{"formula": "ZnInGaO4 (zinc indium gallium oxide)", "sg": "R3m, rhombohedral", "case": "point defect Fe_Ga, ordered structure, charge state +1, 4 unpaired electrons, free-carrier scattering neglected, defect concentration 1 × 10²⁰ cm⁻³", "xc": "r2SCAN + T-matrix and Boltzmann transport", "remark": "this method missed its lab check on dopants that give free carriers; the defect's scattering is probably a little low; leaves out scattering by the defect's spin or reorientation; the change in the bonds probably reaches beyond the atoms calculated; the real, disordered material conducts heat much less well", "mean phonon-defect scattering rate (1 THz) [ns⁻¹]": 0.053, "mean phonon-defect scattering rate (1.5 THz) [ns⁻¹]": 0.24}
{"formula": "aqueous oxidation of the Si-P bond of SiH2(OH)-PH2 (a cluster model of phosphorus-doped silicon) by H2O2", "case": "stepwise oxidation mechanism, 3 additional explicit waters, etchant concentration 1 mol/L", "xc": "ωB97M-V/C-PCM//B3LYP-D4", "remark": "this method missed its lab check", "Gibbs energy of the second intermediate relative to the separated reactants (adduct, 25 °C) [kJ/mol]": 40.5}
{"formula": "interstitial oxygen near the interface between amorphous HfO2 and the underlying amorphous In2O3", "case": "at a depth of 1.0 Å in amorphous In2O3 from interface 1, first shell of 1 Hf + 2 In for defect charge +2 and 2 Hf + 2 In for -2", "xc": "HSE06", "remark": "one site in one model; the glass itself may hold the carrier; the defect moves or rebonds away from this site; not converged with the cell's size; its depth differs with its charge; this method missed its lab check; includes rebonding", "mass-weighted displacement ΔQ between the charge states (0/-2) [amu^½ Å]": 30.2}
{"formula": "wurtzite GaN", "sg": "P6_3mc, hexagonal", "case": "nearest-neighbor Ca_Ga–Mn_Ga pair, charge 0, spin 3/2, about Cs symmetry, nucleus: Ga with 4 N at 1.93 to 1.95 Å, 3.23 Å from the atom with the most spin, mean of 2 alike", "xc": "PBEsol on HSE06 geometries", "remark": "the sign means little, as η is near 1", "quadrupole coupling eQVzz/h of ⁶⁹Ga [MHz]": 4.34}
{"formula": "cubic diamond (C)", "case": "point defect Pd_C, lowest-energy configuration for each charge state", "xc": "HSE06", "lowest principal value of the elastic dipole (positive if it expands the crystal) (charge +1, Fermi level at the valence band top) [eV]": 30.2, "middle principal value of the elastic dipole (positive if it expands the crystal) (charge +1, Fermi level at the valence band top) [eV]": 30.2, "highest principal value of the elastic dipole (positive if it expands the crystal) (charge +1, Fermi level at the valence band top) [eV]": 44.9}
{"formula": "a-Si:H with 10 at.% H (H12Si108 model)", "case": "reaction Si-H + NH3 → Si-NH2 + H2 of one molecule with one Si-H bond, one 1.5 Å Si–H bond picked for a low transition state, attacked Si bonded to H at 1.50 Å and Si at 2.32, 2.36 and 2.37 Å, leaving H bonded to 1 Si", "xc": "transition-state theory on r2SCAN+rVV10", "remark": "not checked against measurements; a learned potential made the glass; the highest of 2 saddles; no tunnelling or back reaction", "log10 of the prefactor in s⁻¹ (including the zero-point term, 25 °C)": 12.6, "log10 of the rate constant in s⁻¹ (once the molecule is beside the bond, 400 °C)": 6.1, "log10 of the prefactor in s⁻¹ (including the zero-point term, 400 °C)": 12.2, "log10 of the rate constant in s⁻¹ (once the molecule is beside the bond, 900 °C)": 8.5, "log10 of the prefactor in s⁻¹ (including the zero-point term, 900 °C)": 12.0}
{"formula": "monoclinic ZrO2", "sg": "P21/c", "case": "Ga on Zr's site next to N on O's site, charge +3, spin 1/2, on the O site with 3 Zr at a mean 2.09 Å, about C1 symmetry, nucleus: O with 1 Ga at 1.91 Å and 3 Zr at 2.21 to 2.29 Å, 2.72 Å from the atom with the most spin", "xc": "DD-PBE0 on HSE06 geometries", "isotropic ¹⁷O hyperfine coupling a [MHz]": -2.21, "axial ¹⁷O hyperfine coupling b (A∥ = a + 2b) [MHz]": -2.40, "quadrupole coupling eQVzz/h of ¹⁷O [MHz]": -2.17, "net spin on the atom (in its Voronoi cell) [electrons]": 0.013}
{"formula": "pristine (0001) facet of hexagonal-phase La2O3", "case": "F atom (bonded to 3 La of the surface) of reacted SF6 (split into F4S (on La) and 2 × F (on La)), areal coverage of 0.83 per square nanometer", "xc": "HSE06 ΔSCF on r2SCAN+rVV10 geometries", "remark": "its lab check passed, but had no case like this; other products may be lower; a little less sure, as it converged slowly", "core-level F 1s binding energy (from the vacuum level of the adsorbate-free surface, calibrated to one measured line) [eV]": 688.07}